Simulation summary

diamond cubic Si, vacancy–C defect pair (V_Si–C_Si), charge +1, spin 1/2, about C3v symmetry, nucleus: Si with 4 Si at 2.35 to 2.38 Å, 3.4 Å from the atom with the most spin, mean of 3 alike by r²SCAN on HSE06 geometries (remark: sensitive to the k-mesh) => ∫(ρ↑ − ρ↓) dV over the atom's Voronoi cell 0.047 electrons